At the scalar-relativistic LDA level, an isolated neutral Ni–Ni atom pair (lowest-energy electronic solution found, head-on encounter, energy as ECM) (remark: not checked against measurements) shows a minimum interatomic separation R_min in a collision at 1000 eV of 0.526 Å and a minimum interatomic separation R_min in a collision at 3000 eV of 0.3765 Å. According to scalar-relativistic r2SCAN, a pair of neutral As and Sb atoms in vacuum (lowest-energy electronic solution found, head-on encounter, energy as ECM) (remark: not checked against measurements) has a minimum interatomic separation R_min in a collision at 1000 eV of 0.660 Å and a minimum interatomic separation R_min in a collision at 3000 eV of 0.4682 Å. According to scalar-relativistic LDA, a pair of neutral Li and Hg atoms in vacuum (lowest-energy electronic solution found, head-on encounter, energy as ECM) (remark: not checked against measurements) has a minimum interatomic separation R_min in a collision at 1000 eV of 0.3612 Å and a minimum interatomic separation R_min in a collision at 3000 eV of 0.2254 Å. At the scalar-relativistic CCSD(T) level, an isolated pair of neutral C and Os atoms (lowest electronic state found, head-on collision, by centre-of-mass energy) (remark: not checked against measurements) shows a minimum interatomic separation R_min in a collision at 1000 eV of 0.4424 Å and a minimum interatomic separation R_min in a collision at 3000 eV of 0.2949 Å. At the scalar-relativistic r2SCAN level, a pair of neutral Ga and Ba atoms in vacuum (lowest-energy electronic solution found, head-on encounter, energy as ECM) (remark: not checked against measurements) shows a minimum interatomic separation R_min in a collision at 1000 eV of 0.659 Å and a minimum interatomic separation R_min in a collision at 3000 eV of 0.4672 Å. At the scalar-relativistic PBE0 level, a pair of neutral Kr and In atoms in vacuum (lowest-energy electronic solution found, head-on encounter, energy as ECM) (remark: not checked against measurements) shows a minimum interatomic separation R_min in a collision at 1000 eV of 0.676 Å and a minimum interatomic separation R_min in a collision at 3000 eV of 0.4758 Å. According to scalar-relativistic Hartree-Fock, a pair of neutral Sr and Sb atoms in vacuum (lowest-energy electronic solution found, head-on encounter, energy as ECM) (remark: not checked against measurements) has a minimum interatomic separation R_min in a collision at 1 eV of 2.630 Å, a minimum interatomic separation R_min in a collision at 3 eV of 2.350 Å, a minimum interatomic separation R_min in a collision at 10 eV of 1.938 Å, a minimum interatomic separation R_min in a collision at 30 eV of 1.591 Å, a minimum interatomic separation R_min in a collision at 100 eV of 1.244 Å and a minimum interatomic separation R_min in a collision at 300 eV of 0.953 Å. According to scalar-relativistic LDA, a pair of neutral Ag and In atoms in vacuum (lowest-energy electronic solution found, head-on encounter, energy as ECM) (remark: not checked against measurements) has a minimum interatomic separation R_min in a collision at 1 eV of 1.960 Å, a minimum interatomic separation R_min in a collision at 3 eV of 1.873 Å, a minimum interatomic separation R_min in a collision at 10 eV of 1.699 Å, a minimum interatomic separation R_min in a collision at 30 eV of 1.487 Å, a minimum interatomic separation R_min in a collision at 100 eV of 1.220 Å and a minimum interatomic separation R_min in a collision at 300 eV of 0.964 Å. According to scalar-relativistic LDA, a pair of neutral Fe and Lu atoms in vacuum (lowest-energy electronic solution found, head-on encounter, energy as ECM) (remark: not checked against measurements) has a minimum interatomic separation R_min in a collision at 1 eV of 1.555 Å, a minimum interatomic separation R_min in a collision at 3 eV of 1.498 Å, a minimum interatomic separation R_min in a collision at 10 eV of 1.384 Å, a minimum interatomic separation R_min in a collision at 30 eV of 1.229 Å, a minimum interatomic separation R_min in a collision at 100 eV of 1.022 Å and a minimum interatomic separation R_min in a collision at 300 eV of 0.828 Å. At the scalar-relativistic LDA level, a pair of neutral Cl and Co atoms in vacuum (lowest-energy electronic solution found, head-on encounter, energy as ECM) (remark: not checked against measurements) shows a minimum interatomic separation R_min in a collision at 1000 eV of 0.4772 Å and a minimum interatomic separation R_min in a collision at 3000 eV of 0.321 Å. At the scalar-relativistic LDA level, a pair of neutral Rb and W atoms in vacuum (lowest-energy electronic solution found, head-on encounter, energy as ECM) (remark: not checked against measurements; lacks spin-orbit coupling, which matters here) shows a minimum interatomic separation R_min in a collision at 1 eV of 2.147 Å, a minimum interatomic separation R_min in a collision at 3 eV of 1.978 Å, a minimum interatomic separation R_min in a collision at 10 eV of 1.720 Å, a minimum interatomic separation R_min in a collision at 30 eV of 1.469 Å and a minimum interatomic separation R_min in a collision at 100 eV of 1.182 Å. According to scalar-relativistic PBE0, an isolated pair of neutral O and Ca atoms (lowest electronic state found, head-on collision, by centre-of-mass energy) (remark: not checked against measurements) has a minimum interatomic separation R_min in a collision at 1000 eV of 0.3544 Å and a minimum interatomic separation R_min in a collision at 3000 eV of 0.2174 Å. At the scalar-relativistic MP2 level, a pair of neutral Ti and Zr atoms in vacuum (lowest-energy electronic solution found, head-on encounter, energy as ECM) (remark: not checked against measurements) shows a minimum interatomic separation R_min in a collision at 100 eV of 1.027 Å, a minimum interatomic separation R_min in a collision at 300 eV of 0.804 Å, a minimum interatomic separation R_min in a collision at 1000 eV of 0.573 Å and a minimum interatomic separation R_min in a collision at 3000 eV of 0.3939 Å. According to scalar-relativistic LDA, an isolated pair of neutral P and K atoms (lowest electronic state found, head-on collision, by centre-of-mass energy) (remark: not checked against measurements) has a minimum interatomic separation R_min in a collision at 1 eV of 1.973 Å, a minimum interatomic separation R_min in a collision at 3 eV of 1.744 Å, a minimum interatomic separation R_min in a collision at 10 eV of 1.466 Å, a minimum interatomic separation R_min in a collision at 30 eV of 1.217 Å, a minimum interatomic separation R_min in a collision at 100 eV of 0.950 Å and a minimum interatomic separation R_min in a collision at 300 eV of 0.675 Å. According to scalar-relativistic PBE0, a pair of neutral Fe and Nb atoms in vacuum (lowest-energy electronic solution found, head-on encounter, energy as ECM) (remark: not checked against measurements) has a minimum interatomic separation R_min in a collision at 1000 eV of 0.593 Å and a minimum interatomic separation R_min in a collision at 3000 eV of 0.413 Å. According to scalar-relativistic PBE0, a pair of neutral S and Sc atoms in vacuum (lowest-energy electronic solution found, head-on encounter, energy as ECM) (remark: not checked against measurements) has a minimum interatomic separation R_min in a collision at 1000 eV of 0.4529 Å and a minimum interatomic separation R_min in a collision at 3000 eV of 0.2949 Å.